Calculated properties

According to DFT-r2SCAN, RuMo₄Zr₉ (P6₃/mmc) has a colour CIELAB (L*) of 82, a colour CIELAB (a*) of 1, a colour CIELAB (b*) of 2 and a colour CIELAB (C*) of 2. According to DFT-r2SCAN, Sr3Au3Zn8 (C2/m) has a colour CIELAB (L*) of 85, a colour CIELAB (a*) of 2, a colour CIELAB (b*) of 3 and a colour CIELAB (C*) of 4. At the DFT-r2SCAN level, Zn₄IrTi₅ (P4/mmm) shows a colour CIELAB (L*) of 78, a colour CIELAB (a*) of 2, a colour CIELAB (b*) of 4 and a colour CIELAB (C*) of 5. At the DFT-r2SCAN level, In₃AgLa₃Ge₂ (P-62m) shows a colour CIELAB (L*) of 79, a colour CIELAB (a*) of 2, a colour CIELAB (b*) of 0.00 and a colour CIELAB (C*) of 2.